{"formula": "anhydrite (calcium sulphate)", "sg": "Cmcm, no. 63", "case": "(001)-oriented surface, film 10.5 angstroms in thickness", "xc": "r2SCAN+D3(BJ)-ATM", "surface energy [J/m²]": 0.53}
{"formula": "MnS2", "sg": "Pa-3", "case": "(001) surface, 5.5 Å film", "xc": "LDA", "remark": "doubtful: it includes the strain energy of another functional's geometry", "surface energy [J/m²]": 1.28}
{"formula": "wurtzite cadmium telluride", "case": "(112̄0)-oriented surface, film 11.6 angstroms in thickness", "xc": "PBE+D3(BJ)", "remark": "doubtful: it includes the strain energy of another functional's geometry", "surface energy [J/m²]": 0.33}
{"formula": "HfZrN2", "sg": "P-6m2", "case": "(11-20) surface, 6.3 Å film", "xc": "PBEsol", "surface energy [J/m²]": 2.77}
{"formula": "PbGe", "sg": "F-43m", "case": "(110) surface, 11.4 Å film", "xc": "PET-OMat-S (machine-learned potential)", "surface energy [J/m²]": 0.46}
{"formula": "PtGa", "sg": "P213", "case": "(110) surface, 10.4 Å film", "xc": "PBE", "remark": "doubtful: it includes the strain energy of another functional's geometry", "surface energy [J/m²]": 1.09}
{"formula": "monoclinic Ca₂VN₃", "sg": "C2/c, no. 15", "case": "(001)-oriented surface, film 17.2 angstroms in thickness", "xc": "PBEsol", "surface energy [J/m²]": 1.15}
{"formula": "tetragonal WAs", "sg": "I4₁md, no. 109", "case": "(110)-oriented surface, film 3.5 angstroms in thickness", "xc": "LDA", "surface energy [J/m²]": 1.73}
{"formula": "monoclinic W₅Mo₂", "sg": "C2/m, no. 12", "case": "(001)-oriented surface, film 15.8 angstroms in thickness", "xc": "optB88-vdW", "remark": "doubtful: it includes the strain energy of another functional's geometry", "surface energy [J/m²]": 3.59}
{"formula": "Zr3NbC4", "sg": "R-3m", "case": "(11-20) surface, 4.9 Å film", "xc": "LDA", "remark": "doubtful: it includes the strain energy of another functional's geometry", "surface energy [J/m²]": 3.79}
{"formula": "CoAg", "sg": "R-3m", "case": "(10-10) surface, 4.7 Å film", "xc": "EAM (force field)", "surface energy [J/m²]": 1.30}
{"formula": "hexagonal CoCu", "sg": "P6̄m2, no. 187", "case": "(112̄0)-oriented surface, film 12.3 angstroms in thickness", "xc": "PBEsol", "surface energy [J/m²]": 2.30}
{"formula": "alpha-CV₂", "case": "(010)-oriented surface, film 8.5 angstroms in thickness", "xc": "PET-OMAD-S (machine-learned potential)", "surface energy [J/m²]": 3.47}
{"formula": "rhombohedral CdHgAsI", "sg": "R3m, no. 160", "case": "(112̄0)-oriented surface, film 4.4 angstroms in thickness", "xc": "vdW-DF-cx", "remark": "doubtful: it includes the strain energy of another functional's geometry", "surface energy [J/m²]": 0.27}
{"formula": "hexagonal sodium bismuthide", "sg": "P6₃/mmc, no. 194", "case": "(0001)-oriented surface, film 19.3 angstroms in thickness", "xc": "PBE", "remark": "doubtful: it includes the strain energy of another functional's geometry", "surface energy [J/m²]": 0.23}
{"formula": "rhombohedral ordered CdS₀.₂Te₀.₈", "sg": "R3m, no. 160", "case": "(112̄0)-oriented surface, film 6.8 angstroms in thickness", "xc": "PBE+D3", "remark": "doubtful: it includes the strain energy of another functional's geometry", "surface energy [J/m²]": 0.42}
{"formula": "α-zirconium", "sg": "P6₃/mmc, no. 194", "case": "(0001)-oriented surface, film 12.9 angstroms in thickness", "xc": "PBEsol", "remark": "doubtful: it includes the strain energy of another functional's geometry", "surface energy [J/m²]": 1.73, "experimental value": "Zr (α (hcp), P63/mmc): mean surface energy 1.9 J/m²"}
{"formula": "ZB indium(III) phosphide", "case": "(110)-oriented surface, film 4.2 angstroms in thickness", "xc": "PBE", "remark": "doubtful: it includes the strain energy of another functional's geometry", "surface energy [J/m²]": 0.47, "experimental value": "surface energy 0.86 J/m² (single crystal, (110) face, indentation bend fracture)"}
{"formula": "monoclinic Ru₅Rh", "sg": "C2/m, no. 12", "case": "(100)-oriented surface, film 6.5 angstroms in thickness", "xc": "PBEsol", "surface energy [J/m²]": 2.85}
{"formula": "hexagonal palladium silicide (Pd₂Si)", "sg": "P6̄2m, no. 189", "case": "(101̄0)-oriented surface, film 11.2 angstroms in thickness", "xc": "revPBE", "remark": "doubtful: it includes the strain energy of another functional's geometry", "surface energy [J/m²]": 1.36}
{"formula": "tetragonal ordered Ta₀.₅Nb₀.₅Ru", "sg": "P4/mmm, no. 123", "case": "(110)-oriented surface, film 4.3 angstroms in thickness", "xc": "rVV10", "remark": "doubtful: it includes the strain energy of another functional's geometry", "surface energy [J/m²]": 2.46}
{"formula": "monoclinic Ag₂CuSn", "sg": "Pm, no. 6", "case": "(010)-oriented surface, film 20.6 angstroms in thickness", "xc": "PBEsol", "surface energy [J/m²]": 0.82}
{"formula": "ScNbSi2", "sg": "Pmn21", "case": "(100) surface, 7.3 Å film", "xc": "PBE", "remark": "doubtful: it includes the strain energy of another functional's geometry", "surface energy [J/m²]": 1.77}
{"formula": "wurtzite aluminum antimonide", "sg": "P6₃mc, no. 186", "case": "(112̄0)-oriented surface, film 6.6 angstroms in thickness", "xc": "CHGNet 0.3.0 (machine-learned potential)", "surface energy [J/m²]": 0.30}
{"formula": "orthorhombic YScInN₃", "sg": "Imm2, no. 44", "case": "(010)-oriented surface, film 9.4 angstroms in thickness", "xc": "optB88-vdW", "remark": "doubtful: it includes the strain energy of another functional's geometry", "surface energy [J/m²]": 1.14}
{"formula": "trigonal NbTiN₂", "sg": "P3̄m1, no. 164", "case": "(101̄0)-oriented surface, film 5.0 angstroms in thickness", "xc": "PET-OMat-S (machine-learned potential)", "surface energy [J/m²]": 1.47}
{"formula": "scandium aluminate perovskite", "case": "(001)-oriented surface, film 9.9 angstroms in thickness", "xc": "LDA", "remark": "doubtful: it includes the strain energy of another functional's geometry", "surface energy [J/m²]": 2.27}
{"formula": "orthorhombic Sc₂Pt", "sg": "Pnma, no. 62", "case": "(001)-oriented surface, film 12.4 angstroms in thickness", "xc": "PBEsol", "remark": "doubtful: it includes the strain energy of another functional's geometry", "surface energy [J/m²]": 1.54}
{"formula": "monoclinic zirconium oxide", "sg": "P2₁/c, no. 14", "case": "(010)-oriented surface, film 10.4 angstroms in thickness", "xc": "PBEsol", "surface energy [J/m²]": 2.47, "experimental value": "ZrO2 (monoclinic, P21/c): mean surface energy 2.9 J/m² (surface enthalpy, hydrated surface, averaged over facets, calorimetry on nanoparticles)"}
{"formula": "hexagonal HfVN₂", "sg": "P6̄m2, no. 187", "case": "(112̄0)-oriented surface, film 4.5 angstroms in thickness", "xc": "PBE", "surface energy [J/m²]": 2.00}
{"formula": "orthorhombic BaLaBi", "sg": "Imm2, no. 44", "case": "(010)-oriented surface, film 10.4 angstroms in thickness", "xc": "PET-OMAD-S (machine-learned potential)", "surface energy [J/m²]": 0.37}
{"formula": "rhombohedral ordered Zr₀.₅Ti₀.₅N", "sg": "R3̄m, no. 166", "case": "(112̄0)-oriented surface, film 4.7 angstroms in thickness", "xc": "r2SCAN", "surface energy [J/m²]": 2.90}